RPBE//rev-vdW-DF2 run on the reaction SiH3CH3* → CH3* + SiH3* on Ni/Si-terminated NiSi(111) precovered with 1.9 (EtCp) per nm², 1.54 nm² cell (remark: only an estimate, as no saddle converged) finished: reverse activation barrier from the separately adsorbed products = 2.39 eV, energy of the transition state relative to the gas-phase reactant = 1.51 eV